Simulation summary

We ran PBEsol on r²SCAN geometries on a single Ta vacancy in amorphous Ta$_4$N (averaged over the different sites) (remark: not checked against measurements; a learned potential made the glass; sites were chosen for an easy hop of the host's atom) and found that its jump barrier of a neighbouring Ta atom into the vacant site is 0.74 eV. When a vacancy of Ta in amorphous Ru37Ta37N26 (mean over sites) is calculated with PBEsol on r²SCAN geometries (remark: not checked against measurements; a learned potential made the glass; only 2 sites gave a value; sites were chosen for an easy hop of the host's atom), the jump barrier of a neighbouring Ta atom into the vacant site is 1.55 eV. When a single Ta vacancy in amorphous Ir$_{45}$Ta$_{55}$ (averaged over the different sites) is calculated with PBEsol on r²SCAN geometries (remark: not checked against measurements; a learned potential made the glass; only 2 sites gave a value; sites were chosen for an easy hop of the host's atom), the jump barrier of a neighbouring Ta atom into the vacant site is 0.45 eV. We ran PBEsol on r²SCAN geometries on a single Ta vacancy in amorphous Ta$_{40}$W$_{35}$Si$_{25}$ (averaged over the different sites) (remark: not checked against measurements; a learned potential made the glass; only 2 sites gave a value; sites were chosen for an easy hop of the host's atom) and found that its jump barrier of a neighbouring Ta atom into the vacant site is 0.88 eV. We ran r2SCAN meta-GGA on a single Ta vacancy in amorphous Ta$_{39}$Al$_{14}$N$_{47}$ (averaged over the different sites) (remark: not checked against measurements; a learned potential made the glass; sites were chosen for an easy hop of the host's atom) and found that its jump barrier of a neighbouring Ta atom into the vacant site is 1.46 eV.